First-principles data

Q: What does r2SCAN+U give for AgNi(CO3)2 (space group C2/c)?
A: The closest C–O contact distance is 1.28 angstrom, the closest Ni–O contact distance is 2.09 angstrom and the closest Ag–O contact distance is 2.11 angstrom.

Task: estimate the r2SCAN meta-GGA result for NaNdSiS4 (space group P21/m).
Answer: closest Si–S contact distance 2.09 angstrom, closest Nd–S contact distance 2.82 angstrom and closest Na–S contact distance 2.91 angstrom

Q: What does r2SCAN meta-GGA give for SrLaNi2Sb2 (space group P-3m1)?
A: The closest Ni–Sb contact distance is 2.52 angstrom, the closest La–Ni contact distance is 3.25 angstrom and the closest Sr–Sb contact distance is 3.39 angstrom.

Task: estimate the r2SCAN+U result for CuF2 (space group C2/m).
Answer: closest Cu–F contact distance 1.91 angstrom

Task: estimate the r2SCAN meta-GGA result for Al16Pt7Ti6 (space group Fm-3m).
Answer: closest Pt–Al contact distance 2.48 angstrom and closest Ti–Al contact distance 2.77 angstrom

Q: What does r2SCAN meta-GGA give for Sc2TiAlN (space group P4/mmm)?
A: The closest Ti–N contact distance is 2.06 angstrom, the closest Sc–N contact distance is 2.20 angstrom and the closest Sc–Al contact distance is 3.02 angstrom.

Q: What does r2SCAN meta-GGA give for YHf2Ga2 (space group P4/mbm)?
A: The nearest-neighbour spacing d(Ga–Ga) is 2.61 angstrom, the closest Hf–Ga contact distance is 2.82 angstrom and the closest Y–Ga contact distance is 3.08 angstrom.

Q: What does r2SCAN meta-GGA give for SrPdF4 (space group Fddd)?
A: The closest Pd–F contact distance is 2.01 angstrom and the closest Sr–F contact distance is 2.49 angstrom.